DFT results

Formula & Space group & Functional & Remark & Result \\
\hline
V3In & Pm-3n & r²SCAN & doubtful; without LO-TO splitting & top optical phonon 250 cm-1 \\
Hf6NiGe2 & No. 189 & HSE12s & - & calculated band gap 0.0 eV \\
WMoGe2Si2 & Amm2 & OFR2 & - & energy of formation -0.2 eV/atom \\
LaCdO2Br & I4mm & r²SCAN & - & calculated band gap 1.8 eV \\
HfZrSi & No. 194 & GGA-PBEsol & - & elastic constant C33 257.8 GPa; elastic constant C44 72.16 GPa; Drude plasma energy (mean over directions) 2.779 eV; Drude plasma energy (in the basal plane) 2.088 eV; Drude plasma energy (along c) 3.801 eV; resistivity times mean free path, ρλ (mean over directions) 27.52 10⁻¹⁶ Ω m² \\
Ni5InP & No. 123 & r²SCAN & - & volume 12 Å³/atom \\
VSnO2 & No. 166 & GGA-PBEsol & - & volume 13 Å³/atom \\
SbRuO3 & No. 161 & HISS & doubtful: it relaxed to a cell whose proportions differ from the given one's by over 8% & density of states within about 0.4 eV of the Fermi level 0.272 states/eV per atom; highest zone-centre vibration of the computed cell 575.4 cm⁻¹ \\